First-principles data

formula & space group & case & functional & remark & WF [eV] & observed \\
\hline
Sn$_4$Cu$_3$Au & P$\bar{3}$m1, trigonal & (10$\bar{1}$0)-oriented surface, 3.6-Å-thick slab & r²SCAN & - & 4.46 & - \\
MoNb$_2$Si$_6$ & C222, orthorhombic & (001)-oriented surface, 19.6-Å-thick slab & r²SCAN & - & 3.88 & - \\
MoReS4 & Cm & sheet, 1 layer & PBE+D3(BJ) & - & 4.54 & - \\
BeAu & P2$_1$3, cubic & (001)-oriented surface, 4.7-Å-thick slab & PBEsol & - & 4.84 & - \\
VMn & Pm$\bar{3}$m, cubic & (110)-oriented surface, 8.0-Å-thick slab & PBEsol & doubtful & 4.86 & - \\
ordered PtS$_{0.5}$Se$_{1.5}$ & P2/m, monoclinic & two-dimensional structure, 2L & r2SCAN+rVV10 & - & 4.78 & - \\
MnYAs$_2$ & P4/nmm, tetragonal & (100)-oriented surface, 7.7-Å-thick slab & PBEsol & - & 3.91 & - \\
Mo2As2O & R-3m & (0001) surface, 18.9 Å film & r²SCAN & - & 4.80 & - \\
CuAl$_2$ & Immm, orthorhombic & (110)-oriented surface, 9.0-Å-thick slab & LDA & - & 4.22 & - \\
Ti2Ni2GeSi & P21/m & (010) surface, 3.7 Å film & r²SCAN & - & 4.48 & - \\
Al$_4$Mg & R$\bar{3}$m, rhombohedral & (10$\bar{1}$1)-oriented surface, 7.6-Å-thick slab & LDA & - & 3.82 & - \\
face-centered cubic Ni & - & (111)-oriented surface, 4.0-Å-thick slab & PBEsol & - & 5.21 & work function 5.4 eV (single crystal, (111) face, photoemission) \\
FeO & P42/mmc & (101) surface, 9.9 Å film & PBEsol & not the ground state & 5.13 & FeO (NaCl type, Fm-3m): work function 3.85 eV \\
SnTaSe$_2$S$_2$ & Pm, monoclinic & two-dimensional structure, 2L & optB88-vdW & doubtful & 5.48 & - \\
BiSbTe3 & - & neutral Te-on-Sb antisite in a sheet, 20-atom cell & vdW-DF2 & - & 4.87 & - \\
Zr3Ti2VC6 & C2/m & (010) surface, 4.8 Å film & PBE & - & 3.49 & - \\